First-principles data

DFT-r2SCAN predicts that an H atom (of a hydroxyl; nearest O at 0.977 and 1.90 Å; its O has Zn at 2.01 Å (which has 4 O), Zn at 2.01 Å (4 O), Zn at 2.04 Å (4 O)) at interstitial H (charge +1; as a hydroxyl; nearest metals Zn at 2.4 Å, Zn at 2.5 Å, Zn at 2.6 Å, Zn at 2.6 Å and Ga at 2.8 Å) in Ga-Zn-O in the amorphous phase (Ga:Zn at. ratio 1:5) (remark: such values missed their lab check, which had only other elements; a learned potential made the glass) has a C_Q (e²qQ/h) of ²H of 0.255 MHz and a η_Q of 0.02.

HSE06 on r2SCAN geometries predicts that an H atom (of a hydroxyl; nearest O at 1.040 and 1.44 Å; its O has Ga at 1.89 Å (which has 4 O), In at 2.16 Å (5 O), In at 2.61 Å (6 O)) at interstitial H (charge +1; as a hydroxyl; nearest metals Ga at 2.4 Å, Ga at 2.7 Å, In at 2.8 Å, In at 2.8 Å and In at 2.8 Å) in amorphous In-Ga oxide (In:Ga = 1:1) (remark: such values missed their lab check, which had only other elements; a learned potential made the glass) has a C_Q (e²qQ/h) of ²H of 0.115 MHz and a η_Q of 0.10.

HSE06 on r2SCAN geometries predicts that an H atom (neighbours Ga at 1.77 Å (which has 4 O), In at 1.88 Å (5 O); nearest O at 2.21 and 2.34 Å) at interstitial H (charge -1; as H on metal; nearest metals Ga at 1.8 Å, In at 1.9 Å, Ga at 2.5 Å, Ga at 2.9 Å and Ga at 3.1 Å) in In-Ga-O in the amorphous phase (In:Ga at. ratio 2:1) (remark: such values missed their lab check, which had only other elements; a learned potential made the glass; usually not the lowest form at this charge; the sign means little, as η is near 1) has a C_Q (e²qQ/h) of ²H of 0.039 MHz and a η_Q of 0.99.

HSE06 on r2SCAN geometries predicts that an H atom (neighbours Ga at 1.61 Å (which has 3 O), Ga at 1.75 Å (4 O); nearest O at 2.57 and 2.57 Å) at an O vacancy with one H 3.6 Å away (charge -1; as H on metal; the missing O was bonded to 2 Ga and 1 Zn; the metals nearest to the vacant site are Ga at 1.5 Å, Ga at 1.6 Å, Zn at 2.1 Å, Ga at 3.2 Å and Ga at 3.2 Å) in Ga-Zn-O in the amorphous phase (Ga:Zn at. ratio 2:1) (remark: such values missed their lab check, which had only other elements; a learned potential made the glass; metals trap two of the electrons; includes a lasting rearrangement of the glass) has a C_Q (e²qQ/h) of ²H of 0.091 MHz and a η_Q of 0.26.

HSE06 on r2SCAN geometries gives an H atom (neighbours Ga at 1.56 Å (which has 3 O); nearest O at 2.79 and 2.82 Å) at an O vacancy holding one H (charge +1; as H on metal; the missing O was bonded to 3 Ga; nearest metals Ga at 1.9 Å, Ga at 2.2 Å, Ga at 2.2 Å, Ga at 3.2 Å and Ga at 3.4 Å) in glassy Ga2O3 (remark: such values missed their lab check, which had only other elements; a learned potential made the glass) a C_Q (e²qQ/h) of ²H of 0.079 MHz and a η_Q of 0.09.

DFT-r2SCAN predicts that an H atom (of a hydroxyl; nearest O at 0.974 and 2.05 Å; its O has In at 2.19 Å (which has 5 O), In at 2.31 Å (6 O), In at 2.47 Å (5 O)) at interstitial H (charge +1; as a hydroxyl; nearest metals In at 2.6 Å, In at 2.7 Å, In at 3.1 Å, In at 3.3 Å and In at 3.4 Å) in amorphous In2O3 (remark: such values missed their lab check, which had only other elements; a learned potential made the glass; includes a lasting rearrangement of the glass) has a C_Q (e²qQ/h) of ²H of 0.275 MHz and a η_Q of 0.06.

DFT-r2SCAN predicts that an H atom (neighbours Ga at 1.58 Å (which has 3 O), Zn at 1.89 Å (4 O); nearest O at 2.71 and 2.74 Å) at an O vacancy holding one H (charge -1; as H on metal; the missing O was bonded to 1 Ga and 3 Zn; nearest metals Zn at 1.7 Å, Ga at 2.1 Å, Zn at 2.5 Å, Zn at 2.8 Å and In at 2.8 Å) in amorphous InGaZnO_x (In/Ga/Zn molar ratio 2/1/2) (remark: such values missed their lab check, which had only other elements; a learned potential made the glass; it may ionize in a larger cell; metals trap two of the electrons, and in HSE06 such forms are almost never as stable as charge +1) has a C_Q (e²qQ/h) of ²H of 0.081 MHz and a η_Q of 0.18.

HSE06 on r2SCAN geometries predicts that an H atom (neighbours Zn at 1.64 Å (which has 3 O), Ga at 1.83 Å (5 O); nearest O at 2.48 and 2.50 Å) at interstitial H (charge -1; as H on metal; nearest metals Zn at 1.6 Å, Ga at 1.8 Å, Ga at 2.4 Å, Ga at 2.8 Å and Ga at 2.9 Å) in amorphous InGaZnO_x (In/Ga/Zn molar ratio 1/4/1) (remark: such values missed their lab check, which had only other elements; a learned potential made the glass; usually not the lowest form at this charge; includes a lasting rearrangement of the glass) has a C_Q (e²qQ/h) of ²H of 0.049 MHz and a η_Q of 0.68.

DFT-r2SCAN gives an H atom (neighbours Zn at 1.53 Å (which has 2 O); nearest O at 3.10 and 3.13 Å) at an O vacancy with one H 3.0 Å away (charge -1; as H on metal; the missing O was bonded to 2 In and 1 Zn; the metals nearest to the vacant site are In at 1.4 Å, In at 2.4 Å, Zn at 2.6 Å, Ga at 3.1 Å and In at 3.7 Å) in InGaZnO4 in a low-density amorphous state at 4.75 g/cm³ (remark: such values missed their lab check, which had only other elements; a learned potential made the glass; metals trap two of the electrons, and in HSE06 such forms are almost never as stable as charge +1) a C_Q (e²qQ/h) of ²H of 0.074 MHz and a η_Q of 0.03.

LAK on r2SCAN geometries gives an H atom (neighbours Ga at 1.62 Å (which has 3 O), In at 2.11 Å (5 O), In at 2.44 Å (5 O); nearest O at 2.58 and 2.73 Å) at an O vacancy holding one H (charge +1; as H on metal; the missing O was bonded to 2 In and 1 Ga; nearest metals Ga at 1.7 Å, In at 2.1 Å, In at 2.3 Å, Ga at 3.4 Å and Ga at 3.5 Å) in In-Ga-O in the amorphous phase (In:Ga at. ratio 1:2) (remark: such values missed their lab check, which had only other elements; a learned potential made the glass) a C_Q (e²qQ/h) of ²H of 0.079 MHz and a η_Q of 0.30.

LAK on r2SCAN geometries gives an H atom (neighbours Ga at 1.58 Å (which has 3 O), Ga at 1.79 Å (3 O); nearest O at 2.39 and 2.62 Å; H at 2.17 Å) at an O vacancy holding two H (charge 0; as two H on metals; the missing O was bonded to 2 In and 2 Ga; nearest metals Ga at 1.6 Å, Ga at 1.9 Å, In at 2.9 Å, In at 3.4 Å and In at 3.5 Å) in amorphous InGaZnO_x (In/Ga/Zn molar ratio 3/2/1) (remark: such values missed their lab check, which had only other elements; a learned potential made the glass; includes a lasting rearrangement of the glass) a C_Q (e²qQ/h) of ²H of 0.111 MHz and a η_Q of 0.11.

DFT-r2SCAN gives an H atom (of a hydroxyl; nearest O at 0.994 and 1.66 Å; its O has Zn at 1.99 Å (which has 5 O), Zn at 2.03 Å (4 O), In at 2.57 Å (4 O)) at interstitial H (charge -1; as a hydroxyl; nearest metals Zn at 2.4 Å, Zn at 2.4 Å, Zn at 2.7 Å, Zn at 2.7 Å and Zn at 3.0 Å) in amorphous In-Zn oxide (In:Zn = 1:5) (remark: such values missed their lab check, which had only other elements; a learned potential made the glass; it may ionize in a larger cell; metals trap two of the electrons, and in HSE06 such forms are almost never as stable as charge +1; includes a lasting rearrangement of the glass) a C_Q (e²qQ/h) of ²H of 0.207 MHz and a η_Q of 0.07.